Task: estimate the HSE06 on r2SCAN geometries result for a Ga atom (bonded to 4 O; 3.78 Å from the defect) at interstitial H (charge -1; as H on metal; nearest metals In at 1.8 Å, Ga at 2.1 Å, Ga at 2.6 Å, Ga at 2.8 Å and Ga at 2.8 Å) in amorphous InGaZnO4 (cooled at 3 K/ps) (remark: such values missed their lab check; a learned potential made the glass; usually not the lowest form at this charge; includes a lasting rearrangement of the glass).
Answer: ⁷¹Ga C_Q 16.8 MHz